Calculated properties

Calculations on the reaction C2H2(g) → C2H2* (addition to dangling bonds; one C atom bonds to each site) at the two atoms of one dimer (bare Si and bare Si) on otherwise passivated Si(001)-(2×1):Cl surface (slab area 2.36 nm² per cell) with r2SCAN+rVV10 (remark: this method missed its lab check on barriers) yield an E(TS) − E(adsorbed reactants) of 0.03 eV, a TS energy relative to isolated reactants of -0.78 eV and a backward energy barrier of 2.52 eV.
Calculations on the Mg_Ga-Fᵢ associate in wurtzite GaN in P6₃mc (in the q = 0 charge state) with DFT-r2SCAN (remark: such values missed their lab check) yield a N 1s E_B(defective) − E_B(pristine) in the initial-state picture for an atom 2.0 Å from the defect centre of -1.01 eV, a nitrogen 1s initial-state chemical shift in binding energy, referenced to the perfect lattice and averaged over the 2 atoms in the lower-valued of 2 distinct sets lying 2.3 Å from the centre of the defect of -0.89 eV, an initial-state N 1s core-level shift (CLS, binding-energy scale) from pristine bulk for one atom in the shell 2.3 Å from the defect center, higher in value of the shell's 2 site classes of 2.27 eV, a N 1s E_B(defective) − E_B(pristine) in the initial-state picture for an atom 3.3 Å from the defect centre of 0.20 eV and an initial-state N 1s core-level shift (CLS) in binding energy vs. pristine bulk, mean over 2 atoms 3.5 Å from the defect centre of 0.13 eV.
Calculations on rock salt ZnO with Na on 25% of the cation sites and In on 25% of the cation sites (stress-free, one quasi-random Zn24Na12In12O48 cell) with r2SCAN+rVV10 yield a mean net Bader charge of Zn of 1.30 e, a mean net Bader charge of In of 1.90 e, a mean net Bader charge of Na of 0.86 e and a mean net Bader charge of O of -1.34 e.
Calculations on an O atom (bonded to 1 In and 1 Ga; 2.86 Å from the defect) at an O vacancy (charge +2; the missing O was bonded to 4 In; nearest metals In at 2.2 Å, In at 2.5 Å, In at 2.6 Å, In at 2.7 Å and In at 3.1 Å) in amorphous oxide with a metal composition of In:Ga:Zn = 3:1:1 with HSE06 on r2SCAN geometries (remark: such values missed their lab check; a learned potential made the glass) yield an electric quadrupole coupling constant C_Q of the O-17 nucleus of 5.20 MHz.
Calculations on Ni solute in W in Pm3̄n with PBEsol on r2SCAN geometries (remark: the same calculation in r2SCAN missed its lab check) yield an equilibrium interstitial diffusion activation energy Q, measured from its lowest-energy site of 4.81 eV.
With r2SCAN-D4/SMD//B3LYP-D4 with no outer waters, we obtain for the aqueous conversion of [WO2(C7H4O3)(OH)2]²⁻ (distorted octahedral, singlet, ligand bound by 1 carboxyl O and 1 phenolic O) to [WO3(C7H4O3)]²⁻ (trigonal bipyramidal, singlet, ligand bound by 1 carboxyl O and 1 phenolic O) (balanced by liquid water; ligand, in any protonation state: salicylate) (remark: not checked against measurements) a change in standard Gibbs free energy at 25 °C of 7.3 kJ/mol.
Calculations on one H₂S molecule on free-standing monolayer h-BN, 13-atom hole (three rings about one B), 9 rim atoms each with one H with HSE06-D3(BJ) on r2SCAN+rVV10 geometries (remark: r2SCAN+rVV10 missed its lab check on the few such cases measured) yield an adsorption energy at the physisorption minimum (negative for binding) of -0.320 eV.
Calculations on the surface reaction CH₂CH₂CO_ads → CHCH₂CO_ads + H_ads on single-crystal Ir(100) with rev-vdW-DF2 (remark: this method missed its lab check) yield a transition-state energy relative to the adsorbed reactant of 0.36 eV.
With DFT-PBEsol, we obtain for layered hexagonal (held flat) AlN with Mg on 25% of the cation sites and Hf on 25% of the cation sites, with the dopants filling whole columns along c (no external stress, supercell composition Al₂₄Mg₁₂Hf₁₂N₄₈) (remark: not checked against measurements) an energy above the wurtzite phase of 30.1 meV per formula unit.
With optB88-vdW on rev-vdW-DF2 geometries, we obtain for an ordered monolayer of the amine C8H19N (R-NH2 → RNH2*, R = octyl) on bare Ta(110) substrate (packing density 4.35 molecules/nm², 1 per supercell) (remark: not checked against measurements) an energy change per molecule on reaction of the gas with the uncoated surface (negative if energy is released) of -1.82 eV.
Calculations on the transition state of the gas-phase protolysis AlF3 + PH3 → Al(PH2)F2 + HF (singlet path) with ωB97X-D3(BJ) yield an Al···F separation in the bond undergoing cleavage of 1.89 angstrom, a Mayer bond order of the breaking Al–F bond of 0.56, a H···P separation in the bond undergoing cleavage of 1.80 angstrom, a Mayer bond order of the breaking H–P bond of 0.42, an incipient Al–P bond distance of 2.35 angstrom and a forming-bond Al-P Mayer BO of 0.86.
Calculations on an In atom (bonded to 6 O at 2.06 to 2.33 Å) (the higher in coupling of 2 such) in amorphous In-Zn oxide (In:Zn = 2:1) (defect-free, quenched sample 6) with LAK on r2SCAN geometries (remark: such values missed their lab check, which had only other elements; a learned potential made the glass; the sign means little, as η is near 1) yield a ¹¹⁵In C_Q of -168 MHz.